First-principles data

1. adsorbate-free W(110), Si atom (bonded to 4 Cl) of intact adsorbed SiCl4, coverage 0.88 × 10¹⁴ cm⁻²: PBEsol ΔSCF on r2SCAN+rVV10 geometries (remark: its lab check passed, but had no case like this; at best metastable, as a reacted form is lower) Si 2p3/2 binding energy (referenced to the Fermi level, calibrated to one measured line) 102.98 eV
2. the aqueous cleavage of the Si-C bond of SiF3-CH2SiH3 (a cluster model of SiC or SiCO) by NH2O⁻, 3 further explicit waters, etchant at 1 mol/L, associative path: ωB97M-V/C-PCM//B3LYP-D4 (remark: this method missed its lab check) reactant-complex free energy at 25 °C, referenced to the free reactants 33.1 kJ mol⁻¹, relative free energy ΔG of the adduct IM1 at 25 °C (separated reactants taken as zero) -56.9 kJ mol⁻¹, ΔG(separated reactants → transition state 2) for forming the Si–O bond at 25 °C -15.9 kJ mol⁻¹, free energy of intermediate 2 (an adduct) with respect to the isolated reactants at 25 °C -24.6 kJ mol⁻¹, Gibbs free energy change at 25 °C from the separated reactants to the third transition state (3 H transfers) 13.3 kJ mol⁻¹, relative free energy ΔG of the adduct INT3 at 25 °C with the separated reactants as reference -33.3 kJ mol⁻¹
3. monoclinic ZrO2 (P21/c), C on O's site next to F on O's site, charge 0, spin 1/2, on the O site with 4 Zr at a mean 2.21 Å and the O site with 3 Zr at a mean 2.09 Å, about C1 symmetry, nucleus: Zr with 5 O at 2.03 to 2.30 Å, 1 C at 2.20 Å and 1 F at 2.35 Å, 2.2 Å from the atom with the most spin: DFT-HSE06 (remark: this charge is never the stable one; the sign means little, as η is near 1) e²qQ/h (⁹¹Zr) -41.3 MHz, η 0.91
4. the reaction HCHO* → HCO* + H* on Ru(0001) precovered with 1.9 chd per nm², 1.59 nm² cell, chd: 1,3-cyclohexadiene: optB88-vdW//rev-vdW-DF2 (remark: the same calculation in rev-vdW-DF2 missed its lab check on clean surfaces' barriers; an adsorbed state may be short-lived) activation energy of the reverse reaction from the separately adsorbed products 0.39 eV
5. cristobalite-like GeSe2 (I-42d), interstitial Mn: r2SCAN+rVV10 with HSE06 band edges (remark: a lower state may be missing) zero-phonon line (ZPL) for hole capture at q = 0 1.24 eV, structural relaxation energy after a defect of charge 0 captures a hole 0.77 eV, average vibrational quantum for hole capture by a center of charge 0 12 meV, lower-bound Huang-Rhys factor for capture of a hole by the defect with charge 0 64.0, classical hole capture barrier from the configuration coordinate diagram (initial charge 0) 0.07 eV
6. bare 2×2 adatom–rest-atom reconstructed (111) face of Si, O atom (bonded to H and C, and to Si of the surface) of intact adsorbed MeOH, coverage 0.65 × 10¹⁴ cm⁻²: r2SCAN ΔSCF on r2SCAN+rVV10 geometries (remark: not checked against measurements; the real surface's full reconstruction is left out) initial-state part of the O 1s shift (relative to O bonded to H and C in gaseous MeOH) 3.83 eV
7. reaction Sn(N(CH3)2)4(g) + SiH4(g) → Sn(N(CH3)2)3(SiH3)(g) + HN(CH3)2(g): transition-state theory with Eckart tunneling on ωB97M-V//ωB97X-D3(BJ) (remark: not checked against measurements) log10 of the ratio of reaction rate to collision rate at 100 °C in the high-pressure limit -19.4, log10 of the ratio of reaction rate to collision rate at 200 °C in the high-pressure limit -15.9, log10 of the ratio of reaction rate to collision rate at 300 °C in the high-pressure limit -13.6, log10 of the ratio of reaction rate to collision rate at 400 °C in the high-pressure limit -12.0
8. ordered Hf0.5Zr0.5O2 (Pc), S-on-O substitution (SO), polar orthorhombic phase, Hf and Zr in alternate (001) planes, charge +1, spin 1/2, on the O site with 2 Hf and 1 Zr at a mean 2.11 Å, about C1 symmetry, nucleus: O with 2 Zr at 2.14 to 2.28 Å and 2 Hf at 2.15 to 2.30 Å, 2.75 Å from the atom with the most spin: DFT-HSE06 (remark: this charge is never the stable one) oxygen-17 hyperfine interaction tensor eigenvalue closest to zero -7.76 MHz, ¹⁷O HFC principal value Aii (second largest in magnitude) -7.92 MHz, largest-magnitude principal value of the ¹⁷O hyperfine tensor -35.4 MHz, core-polarisation term of the isotropic ¹⁷O HFCC 7.57 MHz
9. Ir(CH2CHCH2)(CO)3* → Ir(CO)3* + CH2CHCH2* on CO-precovered Ir(111) (5.6 CO/nm²), supercell area of 1.61 nm²: harmonic transition-state theory on r2SCAN+rVV10//rev-vdW-DF2 (remark: the same calculation in rev-vdW-DF2 missed its lab check on clean surfaces' barriers; a bond is so stretched that an adsorbate may be little more than its pieces; a ligand is bound by another atom than usual; an adsorbed state may be short-lived; the barrier may be far too high, as the path may not begin at the reactant's lowest pose; may be too fast, as any rise to the separated fragments isn't counted) decadic logarithm of the forward rate coefficient in s⁻¹ at 200 °C 0.7, decadic logarithm of the forward rate coefficient in s⁻¹ at 300 °C 2.8, decadic logarithm of the forward rate coefficient in s⁻¹ at 400 °C 4.3
10. hydrogen-covered germanium (001) 2×1 surface, reaction H* + H* → H2(g) (recombinative desorption) at neighbouring atoms of two dimers in one row (Ge-H and Sn-H), 2.56 nm² supercell: transition-state theory on r2SCAN+rVV10 (remark: this method missed its lab check on barriers) log10 of the rate constant in s⁻¹ at 300 °C 2.1, log10 of the rate constant in s⁻¹ at 400 °C 3.8, log10 of the rate constant in s⁻¹ at 500 °C 5.0
11. wurtzite AlN (P63mc), Sc on Al's site next to interstitial N, charge -1, Cs symmetry, local vibrational mode: the highest of 2: DFT-r2SCAN Δω_harm (¹⁴N → ¹⁵N at the defect N) -16.5 cm-1, ¹⁴N → ¹⁵N isotope shift of the harmonic frequency for an N atom 1.48 Å from the defect N atom -16.5 cm-1
12. Rh_4 cluster on α-cristobalite SiO2(101) (4.9 NH2/nm²): r2SCAN+rVV10 (remark: the surface is metastable, as it has a lower form; this method missed its lab check; reactions weren't searched for, so a lower one may exist) ΔE (surface-bond-breaking vs lowest-energy intact configuration) -0.64 eV
13. 4H-SiC (P63mc), C on Si's site next to Mg on Si's site, 4H polytype, charge -1, spin 1/2, on the quasi-cubic site of Si and the quasi-cubic site of Si, about C1 symmetry, nucleus: Mg with 4 C at 2.07 to 2.26 Å, part of the defect, 2.26 Å from the atom with the most spin: r2SCAN on HSE06 geometries (remark: the isotropic part lacks core polarization) ²⁵Mg Fermi contact term a_iso 3.18 MHz, b(²⁵Mg) = (A∥ − a)/2 -3.11 MHz
14. the gas-phase reaction Mo(N(CH3)2)4 + cyclo[NHSiH2NHSiH2] → Mo(NHSiH2NHSiH2N(CH3)2)(N(CH3)2)3, second reactant: a molecular model of a silazane ring of two Si; surface modeled: silicon nitride: PW6B95-D3(BJ)//ωB97X-D3(BJ) (remark: not checked against measurements; a structure keeps a stray imaginary mode) enthalpy change from reactants to products at 298 K -93.1 kJ mol⁻¹
15. SiF4 on the (101) face of fluorinated anatase TiO2 with 5.2 terminal F and 5.2 bridging F per nm², non-dissociative adsorption, θ = 0.86 nm⁻²: rev-vdW-DF2//r2SCAN+rVV10 (remark: not checked against measurements) adsorption energy, negative when adsorption is favourable -0.18 eV
16. ligand-exchange pathway from WH2(O)Cl2 + SiH4 to WH3(O)Cl + SiH3Cl in the gas phase: CCSD(T)//ωB97X-D3(BJ) (ωB97X-V for some structures) (remark: not checked against measurements; its basis overbinds saddles with such heavy atoms, so the barrier is probably too low) Δ‡H at 298 K (singlet PES, referenced to separated reactants) 72.9 kJ mol⁻¹